Calculated properties

compound; space group; case; functional; result
NbMo; Cmmm; neutral Nb-on-Mo antisite, periodic cell with 32 atoms; rev-vdW-DF2; average DOS within approximately ±0.4 eV of the Fermi level 0.703 states/eV per atom
TaSi3C4; P3m1; substitutional N on the C site (site 2 of 8), with 12.5% nitrogen; r²SCAN; average DOS within approximately ±0.4 eV of the Fermi level 0.184 states/eV per atom
CsBi2; Fd-3m; Mg substituting for Bi, 1 in 16; GGA-PBEsol; average DOS within approximately ±0.4 eV of the Fermi level 0.449 states/eV per atom
Ta2F; Fmmm; neutral Ta vacancy, 36-atom cell; GGA-PBEsol; average DOS within approximately ±0.4 eV of the Fermi level 0.622 states/eV per atom
Ti2Al5; R-3m; neutral Al vacancy (site 3 of 3), periodic cell with 28 atoms; GGA-PBEsol; average DOS within approximately ±0.4 eV of the Fermi level 0.681 states/eV per atom
ThCr2Si2; I4/mmm; substitutional Hf on the Th site, 1 in every 5 substituted; r²SCAN; "average DOS within approximately ±0.4 eV of the Fermi level 0.487 states/eV per atom; total spin magnetic moment of the cell 0.000 μB; max. atomic spin moment ms 2.706 μB"
Hf5TiC6; C2/m; -; GGA-PBEsol; average DOS within approximately ±0.4 eV of the Fermi level 0.152 states/eV per atom
Ni; Fm-3m; substitutional Cu, 1 in every 27 substituted; GGA-PBEsol; "average DOS within approximately ±0.4 eV of the Fermi level 1.494 states/eV per atom; near-EF spin polarization -65.78 %; max. atomic spin moment ms 0.647 μB"